Q: What does PBEsol give for ordered AlAs₀.₂Sb₀.₈ (space group R3m, no. 160) (-0.8% biaxial strain parallel to (0001))?
A: The strain-induced change in total energy is 1.399 meV/atom and the average in-plane stress (σ_xx + σ_yy)/2 (tensile > 0) is -0.979 GPa.

Task: estimate the TPSS result for ordered Ga₀.₅Al₀.₅P (space group P4̄m2, no. 115) (+1% biaxial strain parallel to (001)).
Answer: strain-induced change in total energy 1.564 meV/atom and average in-plane stress (σ_xx + σ_yy)/2 (tensile > 0) 1.263 GPa

Task: estimate the PET-OMat-S (machine-learned potential) result for Nb5Hf (space group C2/m) (-1.5% uniaxial strain along [100]).
Answer: strain-induced change in total energy 1.191 meV/atom and uniaxial normal stress (compression negative) -1.377 GPa

Q: What does r²SCAN give for ZnZrF₆ (space group R3̄, no. 148) (ε_[0001] = -0.8%, uniaxial)?
A: The strain-induced change in total energy is 0.048 meV/atom and the uniaxial normal stress (compression negative) is 0.094 GPa.

Q: What does PBEsol give for InSn (space group P4/mmm) (+1% uniaxial strain along [100]) (remark: doubtful: the k-mesh, or the interpolation on it, may be too coarse)?
A: The strain-induced change in total energy is 0.639 meV/atom and the uniaxial normal stress (compression negative) is 0.701 GPa.

Task: estimate the PBEsol result for Cs2HfCl4Br2 (space group C2/m) (+1% biaxial strain in the (100) plane).
Answer: strain-induced change in total energy 0.387 meV/atom and average in-plane stress (σ_xx + σ_yy)/2 (tensile > 0) 0.187 GPa

Task: estimate the r²SCAN result for PbTiF₆ (space group Fm3̄m, no. 225) (uniaxial [001] strain of +3%, laterally clamped).
Answer: strain-induced change in total energy 6.496 meV/atom and uniaxial normal stress (compression negative) 3.123 GPa

Q: What does LDA give for metacinnabar (HgS) (under +2.4% shear between [110] and [001])?
A: The strain-induced change in total energy is 1.062 meV/atom and the σ_shear is 0.573 GPa.

Q: What does PET-MAD-S 1.6 (machine-learned potential) give for K2TeBr4I2 (space group I4/m) (+3% biaxial strain in the (001) plane)?
A: The strain-induced change in total energy is 2.787 meV/atom and the average in-plane stress (σ_xx + σ_yy)/2 (tensile > 0) is 0.346 GPa.

Task: estimate the GFN1-xTB (tight binding) result for Al₄NP₂As (space group Pmm2, no. 25) (ε_[001] = +1%, uniaxial).
Answer: strain-induced change in total energy 0.363 meV/atom and uniaxial normal stress (compression negative) 0.610 GPa

Q: What does r2SCAN+SOC give for trirutile MgBi₂O₆ (-0.5% biaxial strain parallel to (001))?
A: The strain-induced change in total energy is 0.445 meV/atom and the average in-plane stress (σ_xx + σ_yy)/2 (tensile > 0) is -1.122 GPa.

Q: What does SOGGA11 give for zincblende MgSe (space group F4̄3m, no. 216) (+0.8% biaxial strain parallel to (001)) (remark: doubtful: the cells may be in different spin or electronic states, so their differences needn't come from the stated change)?
A: The strain-induced change in total energy is -7.300 meV/atom and the average in-plane stress (σ_xx + σ_yy)/2 (tensile > 0) is 0.036 GPa.